{"formula": "homobilayer of antiparallel GaSe-type AlTe in the AbbA BaaB configuration", "case": "sites lettered from the bottom, anions in capitals", "xc": "LDA", "remark": "not checked against measurements", "calculated band-gap energy [eV]": 1.20}
{"formula": "Rh(C2H4)2Cp adsorbed on Rh(211) precovered with 1.7 (Cp) per nm²", "case": "1.78 nm² cell", "xc": "optB88-vdW//rev-vdW-DF2", "remark": "the same calculation in rev-vdW-DF2 missed its lab check on clean surfaces; the search may have missed a lower arrangement of the layer", "formation energy (against Rh(C2H4)2Cp(g)) [eV]": -2.55, "adsorption energy difference from the bare surface (positive if weaker) [eV]": 0.36}
{"formula": "Al-Ir compound Al3Ir", "sg": "P6_3/mmc", "case": "unsupported nanowire of diameter 0.82 nm with its axis along [0001], made, 27 atoms per repeat, as Al20Ir7", "xc": "PBEsol on rescaled r2SCAN geometries", "remark": "partly reconstructed from the ideal cut", "DOS at EF [states/(eV atom)]": 0.330}
{"formula": "alpha-quartz SiO2", "sg": "P3221", "case": "N on O's site next to Zr on Si's site, charge +2, spin 1/2, about C1 symmetry, nucleus: O with 2 Si at 1.58 to 1.64 Å, 2.75 Å from the atom with the most spin", "xc": "DD-PBE0 on HSE06 geometries", "Fermi contact hyperfine coupling a_iso of ¹⁷O [MHz]": -5.05, "axial component of the ¹⁷O hyperfine tensor, (A∥ − A_iso)/2 [MHz]": -3.63, "¹⁷O quadrupole coupling constant [MHz]": -5.51, "∫(ρ↑ − ρ↓) dV over the atom's Voronoi cell [electrons]": 0.018}
{"formula": "clean (10-10)-oriented AlN surface", "case": "F atom (in C4F3; bonded to C; F-C 1.34 Å; one of 2 alike) of reacted hexafluorobutadiene (split into 3 × F (on Al) and C4F3 (on Al and N)), coverage 1.08 per nm²", "xc": "r2SCAN on r2SCAN+rVV10 geometries", "remark": "other products may be lower", "ground-state Bader charge of F [e]": -0.65, "Bader atomic charge q(F) in the core-hole final state, hole charge counted [e]": 0.06, "Bader electron gain ΔN of the adsorbate in response to core ionization (overestimates the transferred charge)": 0.34, "peak-to-peak variation of the initial-state fluorine 1s shift among like atoms [eV]": 0.17}
{"formula": "[Ru(C2H7NO)2(H2O)2]2+ cation in aqueous media", "case": "octahedral, singlet, ligand bound by 2 alcohol OH and 2 amine N, protonated at coordinated alcohol O ×2; ligand, in any protonation state: ethanolamine", "xc": "ωB97M-V/SMD//B3LYP-D4 with no outer waters", "Wiberg bond order of the Ru–N(amine) bond": 0.44, "lowest Wiberg bond order from Ru to the ligand's alcohol OH": 0.24, "highest Wiberg bond order from Ru to the ligand's alcohol OH": 0.29, "smallest WBI between Ru and a coordinated water molecule": 0.23, "Ru–H₂O Wiberg bond order (highest value)": 0.28}
{"formula": "(111)-oriented polar orthorhombic Hf0.5Zr0.5O2 (space group Pca2_1) between short-circuited (0001)-oriented ruthenium electrodes", "case": "6 cation planes thick, ordered alloy, hcp Ru strained to fit the film, abrupt single-domain model, polarization counted from cubic fluorite, with Ta in place of the metal of the electrode's first plane at its top interface, polarized away from the top interface", "xc": "TASK on r2SCAN+rVV10 geometries", "remark": "the same calculation in HSE06 missed its lab check; an electrode reconstructed", "n-type Schottky barrier with polarisation pointing away from the interface [eV]": 1.58, "electron SBH at the interface on the head side of the polarization vector [eV]": 2.41, "hole SBH at the interface on the tail side of the polarization vector [eV]": 3.73, "p-type Schottky barrier with polarisation pointing towards the interface [eV]": 2.90}
{"formula": "Ga vacancy with added 3 H near the interface of Al2O3 on As-terminated In0.5Ga0.5As(001)", "case": "5.4 Å into the In0.5Ga0.5As from interface 1, the upper As-terminated (001) face of In0.5Ga0.5As against Al2O3", "xc": "HSE06", "remark": "one site in one model; the defect moves or rebonds away from this site; not checked against measurements", "total energy gain from adding 3 free H atoms, charge state +2 throughout [eV]": 7.37, "total energy gain from adding 3 free H atoms, charge state +1 throughout [eV]": 6.95, "total energy gain from adding 3 free H atoms, charge state 0 throughout [eV]": 8.37, "energy to remove 3 H atoms to the free-atom limit, Fermi level at the top of the In0.5Ga0.5As valence band [eV]": 7.53, "Eb(3 H), free-atom reference, positive if bound, EF = E_VBM + Eg/2 of In0.5Ga0.5As [eV]": 7.79, "binding energy relative to 3 free H atoms (positive if bound), Fermi level at the CBM of In0.5Ga0.5As [eV]": 8.05}
{"formula": "N replacing one Ge atom near the interface of the GeO2/Ge(001) stack after H addition", "case": "4.0 Å into the Ge from interface 1", "xc": "HSE06", "remark": "one site in one model", "total spin moment in charge state 0 [μ_B]": 0.00}
{"formula": "perovskite-type KTaO3", "case": "(111) film at +2% biaxial strain, space group Cm, pseudocubic axes a ≤ b ≤ c", "xc": "PBEsol", "remark": "not checked against measurements", "a-axis lattice constant [angstrom]": 4.020, "cell parameter along the b axis [angstrom]": 4.020, "c lattice parameter [angstrom]": 4.026, "V/Z [Å³]": 65.01, "average bond angle at the anions bridging octahedra [deg]": 176.0, "largest cell-angle deviation Δθ_max from 90° [deg]": 1.3}
{"formula": "HfZrO4 (HZO)", "sg": "Pc", "case": "O-site C paired with Hf-site Ga, polar orthorhombic phase, Hf and Zr in alternate (001) planes, charge +1, on the O site with 2 Hf at 2.12 to 2.24 Å and 2 Zr at 2.15 to 2.26 Å, atom: Zr with 6 O at 2.03 to 2.27 Å and 1 C at 2.36 Å, 2.3 Å from the defect", "xc": "PBEsol ΔSCF on r2SCAN geometries", "remark": "such values missed their lab check, which had only other elements", "Zr 3d core-level binding energy shift from the defect-free crystal [eV]": -0.54}
{"formula": "bare (111)-oriented Cu2O surface", "case": "recoil ejection of Cu from the surface, kick along the outward normal to the Cu atom, which has 1 Cu-O bond to the surface and lies 1.23 Å below the highest atom, 1.24 nm² cell at 0 K, one trajectory after a recoil of 4.418 eV", "xc": "r2SCAN molecular dynamics", "remark": "may be off, as the trajectory didn't conserve energy well", "potential energy gain after 15.23 fs [eV]": 0.43, "potential energy gain after 31.24 fs [eV]": 0.97, "potential energy gain after 45.57 fs [eV]": 1.42, "potential energy gain after 63.57 fs [eV]": 2.01, "potential energy gain after 84.57 fs [eV]": 2.61, "potential energy gain after 108.57 fs [eV]": 3.14}
{"formula": "Co-decorated Σ9 (221)[1-10] symmetric tilt grain boundary in fcc Ir", "case": "substituting for Ir, 4.51 solute atoms per nm²", "xc": "LDA + Landauer transport", "remark": "the same calculation in r2SCAN missed its lab check on pure metals' clean boundaries; the functionals differ widely on the added resistance; what a magnetic solute adds depends strongly on the functional; may not be converged", "solute-induced increase in specific grain boundary resistance [fΩ m²]": 0.107, "specific resistance [fΩ m²]": 0.713, "average probability of electron reflection [%]": 58.6, "area-normalized Landauer conductance [×10¹⁵ S/m²]": 0.8220}
{"formula": "one H2 molecule on free-standing pristine monolayer 1H-WSe2", "case": "in its physisorption well", "xc": "HSE06-D3(BJ) on r2SCAN+rVV10 geometries", "calculated electronic bandgap at the Gamma point (periodic sheet, 81 atoms) [eV]": 2.03}
{"formula": "the gas-phase ligand exchange SiH2(CH3)2 + BH3 → SiH3CH3 + BH2CH3", "xc": "ωB97M-V//ωB97X-D3(BJ)", "remark": "not checked against measurements", "enthalpic barrier at 298 K from infinitely separated reactants along the singlet reaction path [kJ mol⁻¹]": 48.5}
{"formula": "H-covered Co(0001) at a coverage of 4.8 H atoms/nm², starting from the clean surface", "case": "reaction 1/2 H2(g) → H(surface), 0.63 nm² cell", "xc": "RPBE//r2SCAN+rVV10", "remark": "r2SCAN+rVV10 missed its lab check", "mean differential reaction energy over the range from zero to this coverage [eV]": -0.37, "mean energy change of the reaction on going from 1.6 nm⁻² to this coverage [eV]": -0.37}
{"formula": "indium gallium oxide (amorphous, 1 In per 2 Ga)", "case": "O atom (bonded to 3 Ga; 2.59 Å from the defect) at an O vacancy holding one H (charge -1; as H on metal; the missing O was bonded to 1 In and 2 Ga; nearest metals Ga at 1.6 Å, In at 1.7 Å, Ga at 2.1 Å, Ga at 3.2 Å and Ga at 3.8 Å)", "xc": "LAK on r2SCAN geometries", "remark": "such values missed their lab check; a learned potential made the glass; metals trap two of the electrons, and in HSE06 such forms are almost never as stable as charge +1", "¹⁷O NMR quadrupolar coupling parameter C_Q [MHz]": 4.87}
{"formula": "zero-bias junction of FE Hf0.5Zr0.5O2(001) (Pca2_1) with V-terminated VN(111) on both sides", "case": "8 cation planes thick, ordered alloy, rock-salt VN strained to fit the film, abrupt single-domain model, polarization counted from cubic fluorite, polarized from bottom to top, with one O moved from the film's outermost layer into the electrode at the top interface, one per 79 Å², neutral cell", "xc": "PBEsol with a finer k-mesh on r2SCAN+rVV10 geometries", "remark": "the same calculation in r2SCAN+rVV10 missed its lab check; an electrode reconstructed; the vacancy moved or changed its form; the defect may be spread over several sites; includes a change in the film far from the defect", "film-to-electrode O transfer energy ΔE [eV]": 1.45}
{"formula": "sinoite (disilicon dinitride oxide)", "case": "Si-site Co, charge +1, spin 3, about C1 symmetry", "xc": "DD-PBE0 on HSE06 geometries", "combined contribution of all cobalt atoms to the net spin magnetisation [electrons]": 3.12, "combined contribution of all nitrogen atoms to the net spin magnetisation [electrons]": 2.35, "combined contribution of all oxygen atoms to the net spin magnetisation [electrons]": 0.45, "combined contribution of all silicon atoms to the net spin magnetisation [electrons]": 0.07}
{"formula": "bixbyite In2O3", "sg": "Ia-3", "case": "Mg on In's site next to Si on In's site, charge +1, spin 1/2, on the In site with 6 O at a mean 2.18 Å and the In site with 6 O at a mean 2.19 Å, about C1 symmetry, nucleus: In with 6 O at 2.12 to 2.29 Å, 2.24 Å from the atom with the most spin", "xc": "HSE06", "remark": "a lower, rearranged state exists", "indium-115 quadrupole coupling constant eQV_zz/h [MHz]": 165, "asymmetry parameter η": 0.55, "∫(ρ↑ − ρ↓) dV over the atom's Voronoi cell [electrons]": -0.005, "net s-electron spin within the atom's projector augmented-wave sphere [electrons]": -0.003, "PAW-sphere p spin population of the atom [electrons]": -0.005}
{"formula": "gaseous RhOCl", "case": "name: chlorooxorhodium", "xc": "binary-encounter-Bethe (BEB) theory on Hartree-Fock orbitals with an ωB97M-V threshold", "remark": "not checked against measurements; its ionization threshold is unsure", "total cross section for ionization by electron impact at 12 eV [Å²]": 0.208, "total cross section for ionization by electron impact at 15 eV [Å²]": 1.13}
{"formula": "gaseous SiCl3(hfac)", "case": "name: trichloro(hexafluoroacetylacetonato)silane", "xc": "ωB97M-V without VV10//ωB97X-D3(BJ)", "remark": "not checked against measurements", "orientationally averaged static electronic polarizability [Å³]": 19.8}
{"formula": "bare β-Ga2O3(010)", "case": "surface Ga atom (bonded to 5 O, and to F of the adsorbate; 1.6 Å below the adsorbate-free surface's top heavy atom) beside reacted NF3 (split into NO (with O from the slab, with no bond to the surface) and 3 × F (on Ga)), coverage 0.73 per nm²", "xc": "HSE06 ΔSCF on r2SCAN+rVV10 geometries", "remark": "its lab check passed, but had no case like this; the surface is metastable, as it has a lower form; other products may be lower", "ΔBE(Ga 2p3/2) vs. the substrate peak [eV]": 0.57}
{"formula": "the aqueous cleavage of the Si-N bond of Si(OH)3-NH2 (a cluster model of silicon nitride) by H2SO4", "case": "3 further explicit waters, etchant at 1 mol/L, its parts already together, associative path", "xc": "ωB97M-V/C-PCM//B3LYP-D4", "remark": "this method missed its lab check", "free energy of the pre-reaction complex with respect to the isolated reactants at 25 °C [kJ mol⁻¹]": -37.2}
{"formula": "the fourth transition state in the aqueous cleavage of the Si-O bond of SiF3-OAl(OH)2(H2O) (a cluster model of a silicate of Al) by HF2⁻", "case": "3 further explicit waters, etchant at 1 mol/L, associative path; at this point: Si-O breaks", "xc": "B3LYP-D4/C-PCM", "Si–O distance to the leaving group [angstrom]": 3.066, "abs(ν_imag) [1/cm]": 70}
{"formula": "CH3CHOH adsorbed on Ru(0001) precovered with 3.1 Me-amd per nm²", "case": "1.59 nm² cell, Me-amd: N,N'-dimethylacetamidinate", "xc": "rev-vdW-DF2", "remark": "this method missed its lab check on clean surfaces", "formation energy taking CH4(g), H2O(g) and H2(g) as reference states [eV]": 2.16}
{"formula": "gas-phase ion-pair formation e⁻ + NbO(OH)(OiPr)2 → Nb(OH)(OiPr)2⁺ + O⁻ + e⁻", "xc": "PBE0-D3(BJ)//ωB97X-D3(BJ)", "remark": "not checked against measurements", "thermodynamic threshold energy at 0 K [eV]": 11.85}
{"formula": "(100) silicon with a 2×1 dimer reconstruction and every dimer atom singly Cl-terminated", "case": "etch step (*Si)2(*SiCl)SiCl + HCl(g) → (*Si)2SiCl2 + *SiHCl (HCl breaking the Si-Si dimer bond; doped with As; As in place of a subsurface Si, two bonds from the site), 1.18 nm² cell", "xc": "transition-state theory on RPBE//r2SCAN+rVV10", "remark": "r2SCAN+rVV10 missed its lab check on barriers; a lower path may exist; a state is metallic, and so sensitive to the k-mesh; for very heavy doping, and the dopant's effect is uncertain by about 0.1 eV", "log10 of the reaction rate per free site in s⁻¹ from the gas phase at 1 Torr and 25 °C": -35.8, "log10 of the reaction rate per free site in s⁻¹ from the gas phase at 1 Torr and 250 °C": -19.2, "log10 of the reaction rate per free site in s⁻¹ from the gas phase at 1 Torr and 600 °C": -10.3}
{"formula": "reaction of [Y(H2PO4)(H2O)7]²⁺ with H2O in water to give [Y(HPO4)(H2O)8]⁺ and H⁺", "case": "ligand, in any protonation state: phosphate", "xc": "ωB97M-V/C-PCM//B3LYP-D4 with no outer waters and a literature proton hydration energy", "remark": "the same calculation in ωB97M-V/SMD missed its lab check", "pKa (25 °C)": 1.5}
{"formula": "one-layer AlGaSSe2 sheet isostructural with α-In2Se3, atomic layers Se-Al-S-Ga-Se counted from the bottom", "case": "the polar form is the one with its fourfold metal below, in a form that is polar, but stacked as AbBaC, on its own relaxed lattice", "xc": "r2SCAN", "remark": "not checked against measurements; the polar form is unstable", "energy relative to the polar phase [meV per 5-atom cell]": 1.66}
{"formula": "gallium zinc oxide (amorphous, 5 Ga per 1 Zn)", "case": "Zn atom (bonded to 5 O; 3.16 Å from the defect) at an O vacancy (charge 0; the missing O was bonded to 3 Ga; nearest metals Ga at 1.5 Å, Ga at 1.8 Å, Ga at 2.4 Å, Zn at 3.2 Å and Ga at 3.5 Å)", "xc": "r2SCAN", "remark": "such values missed their lab check; a learned potential made the glass", "⁶⁷Zn quadrupole coupling C_Q (eQV_zz/h) [MHz]": -24.4, "electric field gradient asymmetry parameter": 0.87}
{"formula": "4H-SiC (P63mc) doped with 7.6×10²⁰ cm⁻³ S (1.56% of the Si sublattice)", "case": "periodic array of neutral dopants, site beside 4 C (hexagonal), at the undoped r2SCAN lattice, site symmetry m, no spin-orbit coupling", "xc": "TASK on r2SCAN geometries", "remark": "not checked against measurements; another form is close in energy, and other methods may prefer it", "folding-corrected conduction band slope dE/dk relative to the undoped band's, at the energy one electron per dopant would fill up to": 0.99, "fraction of spectral weight remaining in the unfolded conduction band at the one-electron-per-dopant filling level [%]": 88, "contribution of sulfur orbitals to the conduction band at the hypothetical Fermi surface for one electron per dopant [%]": 2.8, "fraction of the conduction band on the replaced host atom prior to doping, at the filling level for one electron per dopant [%]": 1.1}